Computed values

With r2SCAN+rVV10, we obtain for SnSiO3 (space group R-3) an isochoric specific heat at 298 K of 0.426 J/(g K).

With HSE06 with spin–orbit coupling, we obtain for PdSb2S4 (space group P2_1/c) a undoped carriers of each sign (900 K) of 2.7e+16 per cm³.

Calculations on Sr3GeO5 (space group P4/ncc) (temp. 300 K) with r2SCAN meta-GGA yield a cubic forces at classical thermal displacements percent of harmonic of 16, a four phonon percent of heat carrying phonons scattering of 13 and a tunnelling percent of conductivity of 26.

Calculations on V3As2O9 (space group P4bm) with r2SCAN+U+rVV10 yield a mean on site force constant (V) of 522 N/m, a mean on site force constant (As) of 349 N/m and a mean on site force constant (O) of 255 N/m.

With r2SCAN meta-GGA, we obtain for ordered BeGe0.5Si0.5N2 (space group I-4) (remark: without LO-TO splitting) a top optical phonon of 853 cm⁻¹.

With r2SCAN+rVV10, we obtain for Cs2CeI2Br4 (space group I4/mmm) a calculated least direct gap of 1.08 eV and a calculated band gap with spin-orbit coupling of 0.86 eV.

With HSE06 with spin–orbit coupling, we obtain for cubic barium silicide a undoped carriers of each sign (300 K) of 3.3e+16 per cm³, a undoped carriers of each sign (600 K) of 3.8e+18 per cm³ and a undoped carriers of each sign (900 K) of 2.5e+19 per cm³.

With r2SCAN with spin–orbit coupling, we obtain for SbSe2 (space group C2/m) (remark: The undoped crystal's own electrons and holes change the coefficient by 10 μV/K or more up to 10¹⁹ per cm³ at 900 K, and the second set's often at heavier doping and lower temperature too. Those values hang on the gap, and on giving electrons and holes the same relaxation time. r2SCAN usually makes a gap too narrow. HSE06 gives these bands a gap of 1.14 eV) a undoped conductivity over relaxation time (best conducting, 600 K) of 0.0037 ×10¹⁸ per Ω m s, a undoped conductivity over relaxation time (best conducting, 900 K) of 0.11 ×10¹⁸ per Ω m s, a undoped conductivity over relaxation time (second, 600 K) of 0.0032 ×10¹⁸ per Ω m s, a undoped conductivity over relaxation time (second, 900 K) of 0.090 ×10¹⁸ per Ω m s, a undoped conductivity over relaxation time (third, 600 K) of 0.0015 ×10¹⁸ per Ω m s and a undoped conductivity over relaxation time (third, 900 K) of 0.049 ×10¹⁸ per Ω m s.

With r2SCAN meta-GGA, we obtain for chalcopyrite zinc silicon diarsenide a Frohlich binding (hole) of 4 meV and a Frohlich binding (electron) of 5 meV.

Calculations on Ag2SO3 (space group P21/c) with r2SCAN meta-GGA yield an electronic permittivity of 4.25, an ionic permittivity of 5.27, a refractive index of 2.06, a birefringence of 0.141, a reflectance below the gap of 0.120 and an electronic polarisability of 10.9 Å³ per formula unit.

With r2SCAN+rVV10 and r2SCAN, we obtain for dipotassium trisulfide (space group Cmc2_1) (remark: signs depend on the cell's orientation) a piezoelectric stress coefficient (e15) of 0.05 C/m², a piezoelectric stress coefficient (e24) of -0.04 C/m², a piezoelectric stress coefficient (e31) of 0.23 C/m², a piezoelectric stress coefficient (e32) of -0.01 C/m² and a piezoelectric stress coefficient (e33) of 0.02 C/m².

With r2SCAN meta-GGA, we obtain for Sr2Cu(HSeO3)2(SeO3)2 (space group P-1) (remark: without LO-TO splitting) a top optical phonon of 3391 cm⁻¹.